Simulation summary

formula; space group; system; theory; electron-phonon coupling constant λ; electrons' mean free path at 300 K [nm]
RhPtZnCd; Pmmm, No. 47; in the RhPtZnIn lattice; DFT-PBEsol; 0.219; 15.45